MnRuCo2Pt2Ni2 (space group P4/mmm), -1.2% biaxial strain in the (001) plane by SevenNet-0 (machine-learned potential) (remark: doubtful: it relaxed to a cell whose proportions differ from the given one's by over 8%) => E_strain 0.836 meV/atom, mean in-plane stress σ_∥ (positive = tensile) -0.935 GPa
Sn5Si3 (space group P3m1), +1.5% biaxial strain in the (0001) plane by MACE-MPA-0 (machine-learned potential) => E_strain 3.521 meV/atom, mean in-plane stress σ_∥ (positive = tensile) 1.257 GPa